| formula | symmetry | system | method | remark | result | measured |
|---|---|---|---|---|---|---|
| Hf2ZrSe6 (hafnium zirconium selenide) | P-31m | atomically thin sheet, layer count 3 | PBE0@PBE | - | calculated bandgap 1.8 eV | - |
| β-Cu2HgI4(101) surface | I-42m | d_slab = 5.6 Å | DFT-PBE | - | specific surface energy 0.1 J m⁻² | - |
| CdSnO3 (cadmium tin oxide) | C2/m | - | DFT-PBEsol | doubtful | mean high-frequency relative permittivity 5.125 | - |
| TiO2 | Pnma | (001) surface, 13.5 Å film | WC | doubtful: it includes the strain energy of another functional's geometry | specific surface energy 0.8 J m⁻² | TiO2 (rutile, P42/mnm): mean surface energy = 2.2 J/m² (calorimetry) |
| BiSbI6 | R3 | sheet, 1 layer | revPBE+D3 | - | calculated E_g (direct) 2.495 eV | - |
| Ta(110) surface | Im-3m | d_slab = 9.3 Å | DFT-PBEsol | - | N(E) within ~0.2 eV of E_F 1.287 states/eV per atom | - |
| ZrTi2PdSi4 (zirconium titanium palladium silicide) | Pm | point defect Co(Pd), 1 of 4 replaced | DFT-PBE | - | ΔE_sub 0.1 eV | - |
| AuLiGa | F-43m | (110) surface, 19.1 Å film | PBE+D3(BJ) | - | N(E) within ~0.2 eV of E_F 0.388 states/eV per atom | - |
| intermetallic Ta2Co(101) surface | I4/mcm | d_slab = 3.9 Å | revPBE | doubtful: it includes the strain energy of another functional's geometry | specific surface energy 2.9 J m⁻² | - |
| WSiC2(11-20) surface | P3m1 | d_slab = 9.3 Å | DFT-r2SCAN | - | work function φ 4.6 eV | - |
| Nb2CN | P4/mmm | - | AM05 | doubtful | N(E) within ~0.4 eV of E_F 0.454 states/eV per atom | - |
| MoSeTe | P-6m2 | neutral Se-on-Mo antisite (next to 6 Te), 24-atom cell | HSEsol | - | calculated gap between the highest occupied and lowest unoccupied levels 0.000 eV | - |
| cubic Laves phase CaPd2 | - | point defect Hf(Ca), 25% Hf substitution | r2SCAN+rVV10 | - | N(E) within ~0.4 eV of E_F 0.471 states/eV per atom | - |
| rhombohedral NaNbO3 | R3c | - | PBE0@PBE | - | calculated largest energy gap near the Fermi level 5.326 eV; calculated gap between the highest occupied and lowest unoccupied levels 5.326 eV | NaNbO3 (Pbcm): band gap = 3.28 eV (approximate) |
| beta-Si3N4 | - | point defect V(N)⁰ (site 1 of 2), 28-atom simulation cell | DFT-PBE | doubtful | net spin magnetization integrated over the cell 0.499 μ_B; maximum local spin moment 0.074 μ_B | - |
| intermetallic PrScAgZn | P4mm | - | SevenNet-0 (machine-learned potential) | - | E_form -0.3 eV/atom | - |
| HP3-SiS2 | - | - | PBE+D3(BJ) | - | calculated E_g (direct) 3.284 eV | - |
| rock-salt YSe(001) surface | - | d_slab = 8.5 Å | DFT-PBE | - | calculated bandgap 0.0 eV | bulk YSe (Fm-3m): band gap = 0 eV (a metal, no gap) |
| Rb2ZnNiCl6 (rubidium zinc nickel chloride) | P-3 | point defect Ba(Rb), 1 of 6 replaced | DFT-PBEsol | - | net spin magnetization integrated over the cell 4.999 μ_B; maximum local spin moment 1.275 μ_B | - |
| InGaAl2N4 (indium gallium aluminum nitride) | I-4 | (100) surface plane, d_slab = 4.6 Å | HSEsol | - | calculated bandgap 1.6 eV | - |
| reidite (ZrSiO4) | I41/a | (001) surface, 10.6 Å film | HSE06@PBE | - | E_vac − E_VBM 8.7 eV | - |
| intermetallic Cs2Rb | Fmmm | point defect V(Cs)⁰, 27-atom simulation cell | revPBE+D3(BJ) | - | N(E) within ~0.4 eV of E_F 1.070 states/eV per atom | - |
| Fe | - | (001) film, about 10 Å thick, with Mn for the outermost Fe | DFT-PBE | - | net magnetic moment μ 2.5 μ_B/atom | - |
| HfSSe | P2_1/m | atomically thin sheet, layer count 1 | HSE06@PBE | - | EA 4.7 eV | - |